Computed values

compound; space group; system; functional; remark; result
gaseous NiCl; -; -; ωB97M-V//PBE0-D3(BJ); -; ground-spin-state multiplicity 2
monoclinic ZrO₂; -; germanium–fluorine complex (Ge_Zr–Fᵢ), lowest-energy structure taken separately for each charge; DD-r²SCAN; not checked against measurements; "defect relaxation volume in charge state -1 at E_F = E_VBM -2.6 Å^3; relaxation volume for q = -1, E_F at the CBM -2.9 Å^3; biaxial strain coefficient of the formation energy ((001) plane, tensile strain positive) in charge state -1, Fermi energy at the valence-band maximum 178 meV/%; strain derivative of the defect formation energy under uniaxial tension along [100], charge state -1, Fermi level at the VBM 90 meV/%"
MoO₂Cl₂ adsorbed on the clean GaAs(110) surface; -; non-dissociative adsorption, θ = 0.74 nm⁻²; r²SCAN+rVV10; this method missed its lab check; energy of adsorption, negative when adsorption is favorable -1.44 eV
a-Si₃N₄ surface bearing 4.3 NH₂ groups and 4.3 NH groups per nm²; -; reaction N-H* + MoO2Br2 → N-MoOBr2(OH)*, 1.16 nm² supercell; ωB97M-V//r²SCAN+rVV10; "r2SCAN+rVV10 missed its lab check on barriers; a lower path may exist; its edge-sharing tetrahedra may be unusually reactive; one patch of a glass that a learned potential made; the slab has a lower form"; transition-state energy relative to the separated reactants -0.63 eV
monoclinic HfO₂; -; tin substituting for hafnium (SnHf), charge +1, spin 1/2, about C1 symmetry, nucleus: O with 2 Hf at 2.05 to 2.08 Å and 1 Sn at 2.10 Å, 2.71 Å from the atom with the most spin; r²SCAN on HSE06 geometries; -; "¹⁷O NQCC -1.26 MHz; net spin within the atom's Voronoi cell 0.062 electrons"
silicon (100)-(2×1) with a single chlorine on each dimer atom; -; "etch step (*Ge)SiCl3 → *GeCl + SiCl2(g) (SiCl2 leaving; once the site has reacted with 2 Cl2; Ge in place of two of the site's Si neighbours), 1.18 nm² surface cell"; HSE06-D3(BJ)//r²SCAN+rVV10; "r2SCAN+rVV10 missed its lab check on barriers; includes the strain of a crowded layer"; "activation energy 1.31 eV; barrier for the reverse step, starting from the adsorbed products 0.28 eV; max_(i<j) (E_j − E_i) along the reaction path, including desorption 1.39 eV"
aluminum nitride AlN; P6₃mc; Al vacancy at the threading mixed (a+c) dislocation, slip vector 1/3⟨11-23⟩, slip plane (11̄00), line sense [0001], minimum-energy core found, single defect in a cell 10.0 Å long along the line; dielectric-dependent r²SCAN hybrid on r²SCAN geometries; "the same calculation in r2SCAN missed its lab check in Si; the core shifts or is rebuilt, so it depends on the defects' spacing; may not be converged with the cell's size"; E_b to the dislocation (E_b > 0 attractive), E_F at midgap, q_core = -1, q_bulk = -2 5.85 eV
gaseous OsI3⁺; -; cation of: osmium triiodide; ωB97M-V//ωB97X-D3(BJ); -; spin degeneracy of the electronic ground state 3
4H-SiC; -; arsenic–oxygen complex (AsSi–OC), 4H polytype, charge +2, spin 1/2, on the hexagonal site of C and the quasi-cubic site of Si, about Cs symmetry, nucleus: Si with 4 C at 1.87 to 1.89 Å, 2.98 Å from the atom with the most spin; DD-PBE0 on HSE06 geometries; -; net spin within the atom's Voronoi cell 0.023 electrons
polar orthorhombic (Pca21) Hf0.5Zr0.5O2 with Ce on 6.25% of the cation sites; -; (111) film at -3% biaxial strain, one quasi-random Hf15Zr15Ce2O64 cell, uniform polarization reversal with oxygen crossing the cation planes, through Pbcm; HSE06 on r²SCAN+rVV10 geometries; not checked against measurements; activation barrier for ferroelectric switching 146.5 meV per formula unit
graphite cut parallel to the (0001) plane; -; one impact of a neutral 48 eV Ar atom, target at 0 K, bombarded at normal incidence, line of incidence 0.08 and 1.36 Å from two C atoms in the top surface plane, depth zero at the highest host atom, negative on the vacuum side; r²SCAN molecular dynamics; one trajectory, not a mean; "distance between the projectile and the closest atom at time 0.9 fs 3.42 angstrom; distance between the projectile and the closest atom at time 5.1 fs 2.77 angstrom; distance between the projectile and the closest atom at time 9.4 fs 2.14 angstrom; distance between the projectile and the closest atom at time 14 fs 1.56 angstrom; distance between the projectile and the closest atom at time 18.3 fs 1.27 angstrom; distance between the projectile and the closest atom at time 20.5 fs 1.34 angstrom"
zinc indium gallium oxide ZnInGaO₄; R3m; aluminum substituting for gallium (AlGa), ordered cell, neutral defect density 1e20 cm⁻³; PBEsol (partly with r²SCAN force constants) + T-matrix and Boltzmann transport; "the same calculation in r2SCAN missed its lab check; the real, disordered material conducts heat much less well"; "average inverse relaxation time for phonon-defect scattering at 0.5 THz 0.0031 ns⁻¹; average inverse relaxation time for phonon-defect scattering at 1 THz 0.049 ns⁻¹; average inverse relaxation time for phonon-defect scattering at 1.5 THz 0.26 ns⁻¹; average inverse relaxation time for phonon-defect scattering at 2 THz 0.84 ns⁻¹; average inverse relaxation time for phonon-defect scattering at 3 THz 4.9 ns⁻¹; average inverse relaxation time for phonon-defect scattering at 4 THz 6.3 ns⁻¹"